At the harmonic transition-state theory on r2SCAN+rVV10//rev-vdW-DF2 level, the reaction MoH2Cp2* → MoH2(cyclo[CCHCHCHCH])(Cp)* + H* on Mo(110) precovered with 4.6 H per nm² (cell cross-section 1.75 nm^2) (remark: the same calculation in rev-vdW-DF2 missed its lab check on clean surfaces' barriers; may be too fast, as any rise to the separated fragments isn't counted) shows a log10(k$_{f}$/s⁻¹) at 200 °C of 4.6, a log10(k$_{f}$/s⁻¹) at 300 °C of 6.1, a log10(k$_{f}$/s⁻¹) at 400 °C of 7.2 and a log10 of the unblocked reaction probability per gas-surface encounter at 300 °C (no blocking by the layer) of 0.0. According to harmonic transition-state theory on rev-vdW-DF2, the elementary step SiHOC(CH$_{3}$)(CHC(CH$_{3}$)(O))* → SiOC(CH$_{3}$)(CHC(CH$_{3}$)(O))* + H* over the Ru(0001) slab (remark: this method missed its lab check on barriers) has a log10(k$_{f}$/s⁻¹) at 200 °C of 11.8, a log10(k$_{f}$/s⁻¹) at 300 °C of 12.1, a log10(k$_{f}$/s⁻¹) at 400 °C of 12.3 and a 300 °C reverse rate constant per site at unit coverages, log10(k/s⁻¹) of 10.2. According to harmonic transition-state theory on RPBE//rev-vdW-DF2, SiHF$_{3}$* → SiF$_{3}$* + H* on Ir(111) (remark: the path may rise further; it probably has a faster way to split; only an estimate, as no saddle converged; the reactant is unbound in this method, so this means little) has a log10(k$_{f}$/s⁻¹) at 200 °C of 12.2, a log10(k$_{f}$/s⁻¹) at 300 °C of 12.2 and a log10(k$_{f}$/s⁻¹) at 400 °C of 12.2. At the harmonic transition-state theory on rev-vdW-DF2 level, the reaction hfac* + H2O* → Hhfac* + OH* on Rh(111) (Hhfac: hexafluoroacetylacetone (enol), hfac: hexafluoroacetylacetonate) (remark: this method missed its lab check on barriers; the saddle is mainly another motion than the bond's breaking) shows a log₁₀(k$_{1}$/s⁻¹), forward step, per site with θ = 1 for each adsorbed reactant, T = 200 °C of 9.4, a log₁₀(k$_{1}$/s⁻¹), forward step, per site with θ = 1 for each adsorbed reactant, T = 300 °C of 9.6, a log₁₀(k$_{1}$/s⁻¹), forward step, per site with θ = 1 for each adsorbed reactant, T = 400 °C of 9.8 and a 300 °C reverse rate constant per site at unit coverages, log10(k/s⁻¹) of 11.6. According to harmonic transition-state theory on rev-vdW-DF2, the reaction NHN* → N2* + H* on Mo/N-terminated β-Mo2N(001) (remark: this method missed its lab check on barriers) has a log10(k$_{f}$/s⁻¹) at 200 °C of 5.0, a log10(k$_{f}$/s⁻¹) at 300 °C of 6.5, a log10(k$_{f}$/s⁻¹) at 400 °C of 7.5 and a 300 °C reverse rate constant per site at unit coverages, log10(k/s⁻¹) of 2.6. According to harmonic transition-state theory on optB88-vdW//rev-vdW-DF2, MoO$_{2}$(ads) → MoO(ads) + O(ads) on Si-terminated tetragonal MoSi$_{2}$(112) (remark: the same calculation in rev-vdW-DF2 missed its lab check on barriers; a much lower path may exist) has a log10(k$_{f}$/s⁻¹) at 200 °C of 0.2, a log10(k$_{f}$/s⁻¹) at 300 °C of 2.4, a log10(k$_{f}$/s⁻¹) at 400 °C of 3.9 and a 300 °C reverse rate constant per site at unit coverages, log10(k/s⁻¹) of 5.1.